{"compound": "orthorhombic BAlAsSb", "space_group": "Pmm2", "system": "v_B^{×} defect, 32 atoms per supercell, pure elements as reference", "method": "GGA-PBE", "remark": "doubtful: it includes the strain energy of another functional's geometry", "energy of formation [eV]": -0.7}